Simulation summary

[HSE06 hybrid DFT] ZnFeAlO₄ (space group Imma): calculated smallest valence-to-conduction band separation at the same k-point = 3.03 eV
[r2SCAN meta-GGA] Nb₃Co₅ (space group Cmmm): ρλ product along the least favorable axis = 19.6 ×10⁻¹⁶ Ω m², spin polarization P of the electric current = 25 %
[r²SCAN+rVV10] Pb₂CdS₃ (space group Imm2): CB effective mass mn* within the layers = 0.33 m_0, density-of-states mass of conduction electrons = 0.24 m_0, conduction band effective density of states Nc at 300 K = 3e+18 cm⁻³, gap to the next-higher conduction band = 3.70 eV, effective mass of a hole (m*h) = 0.44 m_0, in-plane effective mass of holes = 0.35 m_0
[r2SCAN meta-GGA] AgZn₃ (space group Pmm2): width of the hyperbolic region = 0.00 eV, avg. Im ε_inter for λ from 800 to 2500 nm = 17
[r2SCAN meta-GGA] SmRh₂Ge₂ (space group I4/mmm): 5d-projected electron count per Sm site in the occupied bands = 2.1, Sm 5d-band center vs. EF (occupied states) = -2.81 eV, 4d-projected electron count per Rh site in the occupied bands = 8.3, Rh 4d-band center vs. EF (occupied states) = -3.12 eV, 4s-projected electron count per Ge site in the occupied bands = 1.3, Ge 4s-band center vs. EF (occupied states) = -9.63 eV
[r2SCAN meta-GGA] ZnGe(SO4)3 (space group R3c): ab-plane hole mass = 31 m_0, hole effective mass along the c axis = 11 m_0
[r2SCAN meta-GGA] SrRh (space group P63/mmc): ρλ product along the least favorable axis = 132 ×10⁻¹⁶ Ω m²
[r2SCAN meta-GGA] TmNiP (space group P6₃/mmc): interband imaginary permittivity ε″ at 3 eV = 6.5, interband imaginary permittivity ε″ at 5 eV = 8.9
[r2SCAN meta-GGA] EuGa3(BO3)4 (space group C2): mean Bader basin volume V_Bader of Eu = 14.9 Å3, mean Bader basin volume V_Bader of Ga = 6.9 Å3, mean Bader basin volume V_Bader of B = 1.4 Å3, mean Bader basin volume V_Bader of O = 12.7 Å3
[r2SCAN meta-GGA] YAgAuSi2 (space group I-4m2): small-sphere absorption in water over the 400–700 nm range = 15 μm²/μm³, small-sphere absorption in water over the 700–1350 nm range = 6.4 μm²/μm³
[r²SCAN+rVV10] Sr₁₇Ta₁₀S₄₂ (space group P1): calculated band-gap energy = 2.1 eV
[r2SCAN meta-GGA] GdBe₃As₃ (space group R3̄): calculated band-gap energy = 0.5 eV
[r2SCAN meta-GGA] CaY₂Zn₄Si₄ (space group Immm): principal EFG component Vzz at the Ca site = -0.77 ×10²¹ V/m², EFG asymmetry (Ca) = 0.20, Ca quadrupolar coupling magnitude = 0.762 MHz, highest-frequency Ca NQR line = 0.163 MHz, principal EFG component Vzz at the Y site = -2.23 ×10²¹ V/m², EFG asymmetry (Y) = 0.65
[r2SCAN meta-GGA] MgCu₂Si₂ (space group I4/mmm): distance between nearest silicon atoms = 2.29 Å, nearest-neighbour bond length d(Cu–Si) = 2.36 Å, nearest-neighbour bond length d(Mg–Si) = 2.95 Å
[r²SCAN+rVV10] K4Re2OCl10 (space group I4/mmm): bulk modulus B0 = 21 GPa
[r2SCAN meta-GGA] Fe₂ZnGa (space group P4/mmm): distance between nearest iron atoms = 2.59 Å, nearest-neighbour bond length d(Zn–Ga) = 2.59 Å
[r²SCAN+rVV10] In2GeTe4 (space group I-42m): Fermi-level density of states g(EF) in the presence of SOC = 0.02 per eV per atom
[GW (G0W0@r²SCAN)] MgMo₃S₄ (space group P1̄): calculated smallest valence-to-conduction band separation at the same k-point = 1.82 eV, spectral weight of the quasiparticle peak at the VBM = 0.75, spectral weight of the quasiparticle peak at the CBM = 0.75, calculated band gap including spin-orbit coupling = 1.72 eV, calculated lowest direct bandgap including spin-orbit interaction = 1.82 eV
[r²SCAN+rVV10 shifted to the HSE06 gap] TlTmGeCl₆ (space group P312): long-wavelength limit of the optical refractive index n∞ = 1.92, ε∞ = 3.68, RI at 589 nm = 1.98, long-wavelength birefringence = 0.030, double refraction for 589 nm light = 0.035, constringence = 22
[r2SCAN meta-GGA] Sr₂Ni₄Ga₃Ge (space group P4̄m2): small-sphere absorption in water over the 400–700 nm range = 28 μm²/μm³, small-sphere absorption in water over the 700–1350 nm range = 4.8 μm²/μm³
[r²SCAN+rVV10] CaIn₅S₈ (space group F4̄3m): mean Bader basin volume V_Bader of Ca = 15.2 Å3, mean Bader basin volume V_Bader of In = 17.3 Å3, mean Bader basin volume V_Bader of S = 29.8 Å3
[r2SCAN meta-GGA] Pd₆SiAs₂ (space group P6̄2m): bulk modulus B0 = 165 GPa
[r²SCAN+rVV10] cubic K₃Sb: E_form = -0.5 eV per atom; vs lab value: K3Sb (Na3Bi type, P63/mmc): formation enthalpy -45 kcal/mol (298 K)
[r²SCAN+rVV10] RbMgScBr₆ (space group P3̄1c): convex hull distance ΔE_hull = 28 meV per atom, E_coh per atom = 3.63 eV per atom, density = 3.44 g cm⁻³